When Fm-3m Xe(100) on Fm-3m BaO(100) is calculated with r2SCAN+rVV10, the interface separation energy is 0.159 J m-2, the minimum distance across the interface d_min is 3.69 Å and the interfacial dipole shift is 0.000694 eV.